| crystal | space group | case | functional | work function [eV] |
|---|---|---|---|---|
| NiTh | - | (100) thin film, t ≈ 14 Å, outermost Th atoms replaced with Hf | LDA | 3.54 |
| tetragonal NiCoSi<sub>4</sub> (101) | P4/mmm, tetragonal | 12.4 Å thin film | PBEsol | 4.99 |